DFT results

Formula, Space group, Case, Theory, Remark, Result, lab value
Ta2Co3Au2, R-3m, -, PBEsol+SOC, -, DOS near EF (about ±0.2 eV) 0.822 states/eV per atom, -
Ta2MoGa, P4/mmm, "(110) slab, 4.7 Å film", r2SCAN, -, average nearest-neighbour interatomic distance 2.656 Å; film thickness measured between the outermost atomic centers 3.218 Å; smallest interatomic separation 2.587 Å, -
wurtzite boron nitride, -, "Cl at the N position, 6.25% Cl", HSE06, "doubtful: the cells may differ in a second way, such as a distortion that only some of them made, so their differences needn't come from the stated change", calculated largest energy gap near the Fermi level 4.219 eV; calculated E_gap (HOMO-LUMO) 4.219 eV, "undoped BN (hexagonal, P63/mmc): band gap 6.4 eV (approximate)"
PtAg5, P-6m2, -, HSE12s, doubtful, DOS near EF (about ±0.4 eV) 0.286 states/eV per atom, -